DFT results

compound, case, method, remark, result
"iPrOH adsorbed on hydroxylated monoclinic HfO2(-111), with 2.3 terminal OH and 2.3 bridging OH per nm²", "non-dissociative adsorption, θ = 0.76 nm⁻²", rev-vdW-DF2//r²SCAN+rVV10, not checked against measurements, adsorbate binding energy Eb (more negative = stronger binding) -1.34 eV
AlCl3 on Si(111) terminated by one CH3 group per surface Si atom, "non-dissociative adsorption, θ = 0.87 nm⁻²", HSE06-D3//r²SCAN+rVV10, "not checked against measurements; counts from the monomer, though the vapour can be largely dimers", adsorbate binding energy Eb (more negative = stronger binding) -0.68 eV
"HfCp(NMe2)3 adsorbed on W(110), with half a layer of O in threefold hollows (2×1)", "non-dissociative adsorption, θ = 0.88 nm⁻²", vdW-DF2, "not checked against measurements; at best metastable, as a reacted form is lower in r2SCAN+rVV10", adsorbate binding energy Eb (more negative = stronger binding) -0.73 eV
SiHCl3 adsorbed on bare anatase TiO2(101), "coverage 0.86 per nm², intact", HSE06-D3//r²SCAN+rVV10, "not checked against measurements; at best metastable, as a reacted form is lower in r2SCAN+rVV10", adsorbate binding energy Eb (more negative = stronger binding) -0.85 eV
AlMe2Cl adsorbed on amorphous SiO2 with 4.1 OH per nm², "coverage 0.69 per nm², intact", CCSD(T)-corrected RPA+rSE//r²SCAN+rVV10, "not checked against measurements; one small patch, and a learned potential made the glass; counts from the monomer, though the vapour can be largely dimers; the surface is metastable, as it has a lower form", adsorbate binding energy Eb (more negative = stronger binding) -1.45 eV
"Ru(EtCp)2 adsorbed on Ru(0001), with a quarter layer of O in hcp hollows (2×2)", "non-dissociative adsorption, θ = 0.99 nm⁻²", vdW-DF2, not checked against measurements, adsorbate binding energy Eb (more negative = stronger binding) -0.95 eV
"MeNH2 adsorbed on Ir(111), with a quarter layer of O in fcc hollows (2×2)", "coverage 0.98 per nm², intact", r²SCAN+rVV10, not checked against measurements, adsorbate binding energy Eb (more negative = stronger binding) -1.92 eV
"Si2H6 adsorbed on the ScSi (010) face terminated by scandium and silicon (c axis shortest, b axis longest)", -, rev-vdW-DF2, this method missed its lab check, adsorption energy ΔE_ads (exothermic negative) -1.84 eV; ΔEf [SiH4(g)/H2(g) reference] -1.73 eV
Ru(Me-amd)2(CO)2 adsorbed on Al-terminated RuAl(100), "Me-amd: N,N'-dimethylacetamidinate", RPBE//rev-vdW-DF2, the same calculation in rev-vdW-DF2 missed its lab check, "adsorption energy ΔE_ads (exothermic negative) -0.07 eV; reaction energy of formation from solid ruthenium and the gases CH4, NH3, H2O and H2 15.18 eV"
C2H6 on N/Ti-terminated TiN(100), -, r²SCAN+rVV10//rev-vdW-DF2, the same calculation in rev-vdW-DF2 missed its lab check, adsorption energy ΔE_ads (exothermic negative) -0.32 eV; ΔEf [CH4(g)/H2(g) reference] 0.48 eV
ZrCl4/a-Al2O3 with 7.2 surface OH groups per nm², "non-dissociative adsorption, θ = 0.90 nm⁻²", ωB97M-V//r²SCAN+rVV10, "not checked against measurements; one small patch, and a learned potential made the glass; the surface is metastable, as it has a lower form; a bond of the surface opens", adsorbate binding energy Eb (more negative = stronger binding) -2.81 eV
atomic H adsorbed on β-Si3N4(0001) with 6.0 Si-H and 6.0 NH per nm², coverage of 0.67 nm⁻², r²SCAN+rVV10, not checked against measurements, adsorbate binding energy Eb (more negative = stronger binding) -0.13 eV; Ead referenced to 0.5 H2 2.20 eV
Al(C2H5)I2 adsorbed on Al-terminated Al3Ti(110), -, RPBE//rev-vdW-DF2, the same calculation in rev-vdW-DF2 missed its lab check, "adsorption energy ΔE_ads (exothermic negative) -0.96 eV; ΔE_form (ref. Al(s), CH4(g), HI(g), H2(g)) -1.28 eV"
Mo(CO)6 adsorbate on the clean (110) surface of molybdenum, "non-dissociative adsorption, θ = 0.89 nm⁻²", rev-vdW-DF2, "the same calculation in r2SCAN+rVV10 missed its lab check; partly dissociated, with a bond stretched by over 18%", adsorbate binding energy Eb (more negative = stronger binding) -4.78 eV
CH3I(ads) on CoSi2(111) with Si termination, -, r²SCAN+rVV10//rev-vdW-DF2, the same calculation in rev-vdW-DF2 missed its lab check, "adsorption energy ΔE_ads (exothermic negative) -0.66 eV; reaction energy to form it from the gases CH4, HI and H2 0.08 eV"
Mo(CO)6 on the bare (001) surface of TiSi2 in the C54 structure, "non-dissociative adsorption, θ = 0.64 nm⁻²", r²SCAN+rVV10 in VASP, "not checked against measurements; the thin slab distorts; the surface is metastable, as it has a lower form; at best metastable, as a reacted form is lower in r2SCAN+rVV10", adsorbate binding energy Eb (more negative = stronger binding) -3.42 eV